Computed values

titanium disilicide (space group Fddd), Li atom occupying a Si lattice site, rich limits set by the pure elements or spontaneous vacancies, ignoring other compounds / RPBE on r2SCAN geometries (remark: not checked against measurements) / defect formation energy of dissolved Li, Ti-rich chemical potentials, bulk Li reference 0.64 eV / defect formation energy of dissolved Li, Si-rich chemical potentials, bulk Li reference 1.41 eV